{"formula": "Te₀.₄₈As₀.₄Se₀.₁₂ glass", "xc": "r2SCAN with HSE06's shift", "remark": "a learned potential made the glass", "refractive index at 1550 nm": 4.350}
{"formula": "hafnium lutetium oxynitride glass (Hf₀.₆₂Lu₀.₃₈O₀.₇₂₄N₀.₇₂₄)", "xc": "r2SCAN with HSE06's shift", "remark": "a learned potential made the glass", "calculated Tauc band gap [eV]": 3.19, "refractive index at 633 nm": 2.430}
{"formula": "amorphous Co62B17Fe14Ni7", "xc": "r²SCAN", "remark": "a learned potential made the glass", "ρ [g/cm³]": 8.271, "mean coordination number (MCN)": 12.3, "average bond length [Å]": 2.436, "formation energy per atom (E_form) [eV per atom]": 0.0348}
{"formula": "S₀.₃₉Ge₀.₂₅Sb₀.₂Te₀.₁₆ glass", "xc": "r2SCAN with HSE06's shift", "remark": "a learned potential made the glass; this method failed a lab check: Tauc gap, between like materials", "calculated Tauc band gap [eV]": 0.821}
{"formula": "Te₀.₃₇S₀.₃₃Ge₀.₃ glass", "xc": "r2SCAN with HSE06's shift", "remark": "a learned potential made the glass", "refractive index at 1550 nm": 3.269}
{"formula": "Ga₀.₅₂Si₀.₂₈W₀.₂O₁.₉₄ glass", "xc": "r2SCAN+rVV10", "remark": "a learned potential made the glass", "ρ [g/cm³]": 4.264, "Young's modulus (Y) [GPa]": 52.7, "mean cation coordination number": 4.38, "average bond length [Å]": 1.803, "formation energy per atom (E_form) [eV per atom]": -2.28}
{"formula": "amorphous Co70B15Fe10Zr5", "xc": "r²SCAN", "remark": "a learned potential made the glass", "ρ [g/cm³]": 8.209, "mean coordination number (MCN)": 12.3, "average bond length [Å]": 2.479, "formation energy per atom (E_form) [eV per atom]": 0.000450}
{"formula": "lanthanum hafnium oxynitride glass (La₀.₉₁Hf₀.₀₉O₁.₃₂₄N₀.₁₄₇)", "xc": "r²SCAN", "remark": "a learned potential made the glass", "low-frequency dielectric constant": 25.6}